First-principles data

rev-vdW-DF2 gives Ni(CH3CH(CH2)CH3)Cl adsorbed on Al/Ni-terminated NiAl(110) a length of the Ni–Cl bond in the adsorbed state of 2.19 angstrom.